DFT results

wurtzite GaN (space group P63mc), Na on Ga's site, in its lowest form at each charge
functional: r2SCAN
remark: not checked against measurements
relaxation volume ΔV_rel of the -2 charge state, Fermi energy at the valence band edge: 8.1 Å³
relaxation volume of the defect with charge -2, electron chemical potential at the CBM: -3.3 Å³
strain derivative of the defect formation energy, dE_f/dε, for biaxial tension in the (001) plane, q = -2, E_F at the VBM: -119 meV/%
strain coefficient of the formation energy for uniaxial stress along [100], tension positive, charge state q = -2, E_F = VBM: -40 meV/%

face-centered cubic platinum, substitutional Sn
functional: RPBE
remark: the same calculation in PBEsol missed its lab check
relaxation volume: 4.3 Å³
rate of change of formation energy with (111) in-plane biaxial tensile strain: -46 meV/%
strain derivative of the defect formation energy under uniaxial tension along [100]: -10 meV/%

bixbyite diindium trioxide, N on the O site next to a H interstitial, charge-state-specific ground-state geometry
functional: HSE06
remark: not checked against measurements
relaxation volume in charge state 0: 3.5 Å³
(dE_f/dε_∥)_min over orientations, (001) biaxial strain, tension positive, q = 0: -53 meV/%
largest (most positive or least negative) strain derivative of the formation energy among defect orientations, (001) biaxial tension, q = 0: -19 meV/%
minimum ∂E_form/∂ε over orientations, uniaxial tension along [110] with lateral relaxation, charge state 0: -24 meV/%
strain derivative of the defect formation energy for uniaxial stress along [110] (tensile strain positive), charge state 0, maximum over defect orientations: 0 meV/%

monoclinic hafnium(IV) oxide, Cu interstitial, charge-state-specific ground-state geometry
functional: r2SCAN
remark: not checked against measurements
relaxation volume ΔV_rel of the +1 charge state, Fermi energy at the valence band edge: 5.8 Å³
relaxation volume of the defect with charge +1, electron chemical potential at the CBM: 6.7 Å³
strain derivative of the defect formation energy, dE_f/dε, for biaxial tension in the (001) plane, q = +1, E_F at the VBM: -105 meV/%
strain coefficient of the formation energy for uniaxial stress along [100], tension positive, charge state q = +1, E_F = VBM: -5 meV/%

cubic boron monoarsenide, H interstitial, charge-state-specific ground-state geometry
functional: DD-r2SCAN
remark: not checked against measurements
relaxation volume ΔV_rel of the -1 charge state, Fermi energy at the valence band edge: 6.6 Å³
relaxation volume of the defect with charge -1, electron chemical potential at the CBM: 7.6 Å³
strain derivative of the defect formation energy, dE_f/dε, for biaxial tension in the (001) plane, q = -1, E_F at the VBM: -92 meV/%
lowest slope of formation energy vs. tensile strain among defect orientations, uniaxial stress along [110], charge -1, Fermi level at the valence band maximum: -70 meV/%
upper limit over orientations of the formation energy vs. tensile strain slope, uniaxial stress along [110], charge -1, Fermi energy at the valence band edge: -21 meV/%

hafnium zirconate (space group Pc), Mg on the Hf site next to N on the O site, chemically ordered alloy, most stable configuration at every charge state
functional: r2SCAN
remark: not checked against measurements
relaxation volume ΔV_rel of the +3 charge state, Fermi energy at the valence band edge: 7.1 Å³
relaxation volume of the defect with charge +3, electron chemical potential at the CBM: 13.3 Å³
strain derivative of the defect formation energy, dE_f/dε, for biaxial tension in the (001) plane, q = +3, E_F at the VBM: -102 meV/%
strain coefficient of the formation energy for uniaxial stress along [100], tension positive, charge state q = +3, E_F = VBM: -58 meV/%

indium gallium zinc oxide (space group P2/m), N on the O site next to a H interstitial, cations ordered, energetically most favourable configuration at each charge
functional: DD-r2SCAN
remark: not checked against measurements
relaxation volume in charge state 0: 4.5 Å³
biaxial strain coefficient of the formation energy, (001) plane, tensile strain positive, charge state q = 0: -2 meV/%
slope of defect formation energy vs. axial tensile strain, uniaxial stress in the [100] direction, q = 0: 0 meV/%

3C-SiC (space group F-43m), vacancy of C next to a vacancy of C, in its lowest form at each charge
functional: r2SCAN
remark: not checked against measurements
relaxation volume ΔV_rel of the +2 charge state, Fermi energy at the valence band edge: -1.8 Å³
relaxation volume of the defect with charge +2, electron chemical potential at the CBM: -2.7 Å³
lower bound over defect orientations of the formation energy change per unit tensile biaxial strain in the (001) plane, charge +2, Fermi level at VBM: 5 meV/%
max. slope of formation energy vs. (001) biaxial tensile strain across orientational variants of the defect, q = +2, E_F = VBM: 94 meV/%
lowest slope of formation energy vs. tensile strain among defect orientations, uniaxial stress along [110], charge +2, Fermi level at the valence band maximum: -121 meV/%
upper limit over orientations of the formation energy vs. tensile strain slope, uniaxial stress along [110], charge +2, Fermi energy at the valence band edge: 127 meV/%